tetragonal AgInGa2 [P4/mmm], Ag_In× center, simulation box of 32 atoms by LDA → density of states within about 0.4 eV of the Fermi level 0.379 states/eV per atom
monoclinic Cu4Si2Se5S [Cm] by PET-OMAD-S (machine-learned potential) → shear modulus (Hill average) 30.29 GPa, Young's modulus (Hill average) 80.07 GPa, highest zone-centre vibration of the computed cell 427.8 cm⁻¹, energy of mixing from Cu2SiS3 and Cu2SiSe3 in the Cmc21 structure 6.820 meV/atom, Poisson's ratio (Hill average) 0.322, longitudinal speed of sound in a polycrystal 4.710 km/s
cubic Cu7Al [Fm-3m], V_Al× center, simulation box of 32 atoms by MS-PBEl → density of states within about 0.4 eV of the Fermi level 0.302 states/eV per atom
tetragonal Ba5Ca(1 1 0) surface [P4/mmm], t_film = 10.3 Å by vdW-DF2 (remark: doubtful: it includes the strain energy of another functional's geometry) → surface energy 0.31 J/m²
orthorhombic VCr5 [Cmmm] by PBEsol → bulk modulus 268 GPa
orthorhombic indium diiodide(0 0 1) surface [Pnna], t_film = 16.6 Å by HSE06 → mean distance to the nearest neighbour 2.851 Å, distance between the film's outermost nuclei 16.05 Å, shortest distance between two atoms 2.726 Å
triclinic In4AlAsSb4 [P1], Cd_In center (site 2 of 4), site fraction 1/12 by r2SCAN+D4 (remark: doubtful) → substitution energy 0.62 eV
monoclinic lutetium pyrogermanate(1 1 0) surface [C2/m], t_film = 16.1 Å by vdW-DF2 → electron affinity 3.55 eV
Bi5Se8 [F-43m], (001) surface, 6.0 Å film by r2SCAN → density of states within about 0.2 eV of the Fermi level 0.401 states/eV per atom
rhombohedral Ag8Cu(0001) surface [R-3], t_film = 20.8 Å by LDA (remark: doubtful: it includes the strain energy of another functional's geometry) → surface energy 1.12 J/m²
monoclinic IrCo3Ni4 [C2/m], Co_Ir× center, simulation box of 32 atoms by PBEsol → density of states within about 0.4 eV of the Fermi level 1.231 states/eV per atom, spin polarisation near the Fermi level -53.23 %, net spin moment of the cell 33.29 μB, largest spin moment on one atom 1.744 μB
BaLa3, slab cut parallel to the (11-20) plane, thickness ≈ 11 Å, Sr substituted for the outermost Ba by r2SCAN → density of states within about 0.2 eV of the Fermi level 1.542 states/eV per atom
tetragonal VSn(0 0 1) surface [I4/mmm], t_film = 7.4 Å by PET-MAD-S 1.6 (machine-learned potential) → surface energy 0.60 J/m²
monoclinic Ba2Ti3Se8(1 1 0) surface [C2/m], t_film = 13.2 Å by sX-LDA → theoretical smallest direct gap 1.501 eV
L12 titanium trialuminide [Pm-3m], Hg_Al center, site fraction 1/24 by LDA → density of states within about 0.4 eV of the Fermi level 0.546 states/eV per atom
Ba2MgPd4Sb3 [P-4m2] by r2SCAN → density of states within about 0.4 eV of the Fermi level 0.426 states/eV per atom
monoclinic Au3Zn8 [C2/m] by PET-OMat-S (machine-learned potential) → shear modulus (Hill average) 17.01 GPa, Young's modulus (Hill average) 48.07 GPa, highest zone-centre vibration of the computed cell 164.3 cm⁻¹, Poisson's ratio (Hill average) 0.413, longitudinal speed of sound in a polycrystal 3.259 km/s, transverse speed of sound in a polycrystal 1.254 km/s
Hf5RuRh4, slab cut parallel to the (110) plane, thickness ≈ 9 Å, Co substituted for the outermost Rh by HISS → density of states within about 0.2 eV of the Fermi level 0.356 states/eV per atom
monoclinic indium niobate [P2/c], Ge_Nb center, site fraction 1/4 by r2SCAN → net spin moment of the cell 1 μB, largest spin moment on one atom 0.341 μB
Sn5Se6 [C2/m] by PET-OMAD-S (machine-learned potential) → shear modulus (Hill average) 13.85 GPa, Young's modulus (Hill average) 36.98 GPa, Poisson's ratio (Hill average) 0.335
SnLa2PbO6 [R3] by PBEsol → density 7.136 g/cm³, mean distance to the nearest neighbour 2.168 Å, lattice constant a 5.882 Å, lattice constant c 32.61 Å, mean distance from La to its 3 nearest neighbours 2.390 Å
cubic Mg2NiAg [Fm-3m], V_Ag× center, simulation box of 32 atoms by HSE06 → density of states within about 0.4 eV of the Fermi level 0.331 states/eV per atom
monoclinic Ta2NiSi2(0 0 1) surface [C2/m], t_film = 8.0 Å by r2SCAN → surface energy 2.55 J/m²
monoclinic Ga5P3Se3 [Pm], Te_Se center (2-fold site), site fraction 1/9 by r2SCAN → substitution energy 0.71 eV